Simulation summary

When a (111)-oriented surface of barium bismuth oxide BaBi2O6 [Fddd] (O-terminated, with Ba beneath) is calculated with DFT-r2SCAN, the displacement of surface oxygen atoms away from the middle of the slab is -0.13 Å.
When the (0001) hexagonal manganese monoantimonide surface (terminated by half a plane of Sb, with Mn beneath) is calculated with DFT-r2SCAN, the displacement of surface antimony atoms away from the middle of the slab is 0.08 Å.
We ran DFT-r2SCAN on the (101) surface of L10 PtZn [P4/mmm] (ending in PtZn over PtZn) and found that its displacement of surface zinc atoms away from the middle of the slab is 0.08 Å and its displacement of surface platinum atoms away from the middle of the slab is -0.10 Å.
When the (100) surface of Ta2O5 [Pmmn] (ending in Ta2O5 over Ta2O5) is calculated with DFT-r2SCAN, the displacement of surface tantalum atoms away from the middle of the slab is -0.06 Å.
When a (10-1)-oriented surface of sodium holmium chloride Na3HoCl6 [P21/c] (Cl-terminated, with Cl beneath) is calculated with r2SCAN+rVV10, the displacement of surface chlorine atoms away from the middle of the slab is -0.09 Å.
When a (001)-oriented surface of Ta-W compound TaW [P4/nmm] (Ta-terminated, with W beneath) is calculated with DFT-r2SCAN, the displacement of surface tantalum atoms away from the middle of the slab is -0.11 Å.
When the (011) Tl3B3S10 surface [P-1] (Tl-terminated, with Tl and TlS2 beneath) is calculated with DFT-r2SCAN, the displacement of surface thallium atoms away from the middle of the slab is -0.28 Å.
When a (101)-oriented surface of molybdenum platinum silicide MoPt3Si4 [Pnma] (terminated by Pt (out of Pt2Si), with PtSi (out of Pt2Si) and Pt2Si2 beneath) is calculated with DFT-r2SCAN, the displacement of surface platinum atoms away from the middle of the slab is -0.26 Å.
When the (010) CaYCuSe2S surface [Cmcm] (Ca-terminated, with 2 Se beneath) is calculated with DFT-r2SCAN, the displacement of surface calcium atoms away from the middle of the slab is -0.79 Å.
When a (-112)-oriented surface of titanium tin oxide TiSn4O10 [P-1] (terminated by 5 O, with Ti2Sn8O10 beneath) is calculated with DFT-r2SCAN, the displacement of surface oxygen atoms away from the middle of the slab is 0.04 Å.
When a (103)-oriented surface of barium lutetium oxide Ba3Lu2O6 [I4/mmm] (Ba-terminated, with 2 O beneath) is calculated with DFT-r2SCAN, the displacement of surface barium atoms away from the middle of the slab is -0.20 Å.
When a (101)-oriented surface of erbium ruthenium silicide ErRuSi [Pnma] (Er-terminated, with ErSi beneath) is calculated with DFT-r2SCAN, the displacement of surface erbium atoms away from the middle of the slab is -0.08 Å.
When a (10-3)-oriented surface of Cu-Al compound CuAl [P21/m] (CuAl-terminated, with CuAl beneath) is calculated with DFT-r2SCAN, the displacement of surface copper atoms away from the middle of the slab is -0.05 Å.
We ran DFT-r2SCAN on a (112)-oriented surface of yttrium rhodium platinum silicide YRhPtSi2 [P4/nmm] (PtSi-terminated, with Y2Rh2Si2 beneath) and found that its displacement of surface platinum atoms away from the middle of the slab is -0.22 Å and its displacement of surface silicon atoms away from the middle of the slab is -0.14 Å.
When a (10-11)-oriented surface of scandium zirconium nitride ScZr2N3 [P-3m1] (terminated by half a plane of Sc, with N beneath) is calculated with DFT-r2SCAN, the displacement of surface scandium atoms away from the middle of the slab is -0.13 Å.
We ran DFT-r2SCAN on the (010) wurtz-kesterite Li2CoSnS4 surface (S-terminated, with LiCoS beneath) and found that its displacement of surface sulfur atoms away from the middle of the slab is 0.11 Å.